DFT results

CrH6NaSr in F-43m, No. 216; r²SCAN shifted to the HSE06 gap; direct absorption onset at α = 10 μm⁻¹ 5.95 eV; coefficient of direct absorption for 589 nm light 0.00 per μm; photovoltaic efficiency limit of a 0.5 μm film from direct optical transitions 0.0 %
K2O6SnU in Fm-3m, No. 225; r²SCAN shifted to the HSE06 gap + SOC; direct absorption onset at α = 10 μm⁻¹ 4.39 eV; coefficient of direct absorption for 589 nm light 0.00 per μm; photovoltaic efficiency limit of a 0.5 μm film from direct optical transitions 1.1 %
K2NaVF6 in R-3m; r²SCAN+U shifted to the HSE06 gap; direct absorption onset at α = 10 μm⁻¹ 7.62 eV; coefficient of direct absorption for 589 nm light 0.00 per μm; photovoltaic efficiency limit of a 0.5 μm film from direct optical transitions 0.2 %
elpasolite Cl6Cs2LaLi in Fm-3m, No. 225; r²SCAN+rVV10 shifted to the HSE06 gap; direct absorption onset at α = 10 μm⁻¹ 6.52 eV; coefficient of direct absorption for 589 nm light 0.00 per μm; photovoltaic efficiency limit of a 0.5 μm film from direct optical transitions 0.0 %
LiO6Sr3Tc in R-3c, No. 167; r²SCAN shifted to the HSE06 gap; direct absorption onset at α = 10 μm⁻¹ 1.78 eV; photovoltaic efficiency limit of a 0.5 μm film from direct optical transitions 21.4 %
NiC8H12S4 in P-1, No. 2; r²SCAN+rVV10 shifted to the HSE06 gap; direct absorption onset at α = 10 μm⁻¹ 0.94 eV; photovoltaic efficiency limit of a 0.5 μm film from direct optical transitions 19.6 %
Cs2SrHgF6 in Fm-3m; r²SCAN shifted to the HSE06 gap; direct absorption onset at α = 10 μm⁻¹ 7.18 eV; coefficient of direct absorption for 589 nm light 0.00 per μm; photovoltaic efficiency limit of a 0.5 μm film from direct optical transitions 0.0 %
Cl6SeTl2 in Fm-3m, No. 225; r²SCAN+rVV10 shifted to the HSE06 gap; direct absorption onset at α = 10 μm⁻¹ 3.36 eV; coefficient of direct absorption for 589 nm light 0.00 per μm; photovoltaic efficiency limit of a 0.5 μm film from direct optical transitions 2.2 %
MoO3Sr in P-1, No. 2; r²SCAN+U shifted to the HSE06 gap; direct absorption onset at α = 10 μm⁻¹ 1.75 eV; photovoltaic efficiency limit of a 0.5 μm film from direct optical transitions 20.4 %
Cl6Cs2HoNa in Fm-3m, No. 225; r²SCAN+rVV10 shifted to the HSE06 gap; direct absorption onset at α = 10 μm⁻¹ 6.99 eV; coefficient of direct absorption for 589 nm light 0.00 per μm; photovoltaic efficiency limit of a 0.5 μm film from direct optical transitions 0.0 %
S4TaTl3 in I-43m, No. 217; r²SCAN+rVV10 shifted to the HSE06 gap; direct absorption onset at α = 10 μm⁻¹ 3.51 eV; coefficient of direct absorption for 589 nm light 0.00 per μm; photovoltaic efficiency limit of a 0.5 μm film from direct optical transitions 1.6 %
Ac2ScGaO6 in Fm-3m; r²SCAN shifted to the HSE06 gap; direct absorption onset at α = 10 μm⁻¹ 6.55 eV; coefficient of direct absorption for 589 nm light 0.00 per μm; photovoltaic efficiency limit of a 0.5 μm film from direct optical transitions 0.0 %
antifluorite Na2O; r²SCAN shifted to the HSE06 gap; direct absorption onset at α = 10 μm⁻¹ 3.89 eV; coefficient of direct absorption for 589 nm light 0.00 per μm; photovoltaic efficiency limit of a 0.5 μm film from direct optical transitions 1.2 %
NaTl2IrF6 in Fm-3m; r²SCAN shifted to the HSE06 gap; direct absorption onset at α = 10 μm⁻¹ 6.13 eV; coefficient of direct absorption for 589 nm light 0.00 per μm; photovoltaic efficiency limit of a 0.5 μm film from direct optical transitions 0.0 %
Br6Cs2GdNa in Fm-3m, No. 225; r²SCAN+rVV10 shifted to the HSE06 gap; direct absorption onset at α = 10 μm⁻¹ 6.48 eV; coefficient of direct absorption for 589 nm light 0.00 per μm; photovoltaic efficiency limit of a 0.5 μm film from direct optical transitions 0.0 %
Br6Cs2MgPb in Fm-3m, No. 225; r²SCAN shifted to the HSE06 gap + SOC; direct absorption onset at α = 10 μm⁻¹ 3.83 eV; coefficient of direct absorption for 589 nm light 0.00 per μm; photovoltaic efficiency limit of a 0.5 μm film from direct optical transitions 0.4 %